Calculated properties

According to HISS, V_C near the interface of 4H-SiC with SiO2 on both polar c-plane faces (1.3 Å into the 4H-SiC from interface 1, the Si face, (0001), of 4H-SiC against SiO2, at a site bonded to 4 Si) (remark: one site in one model; a metastable level in HSE06; the same calculation in HSE06 missed its lab check) has an E(-1/-2) − EV in terms of the 4H-SiC valence band edge of 3.09 eV.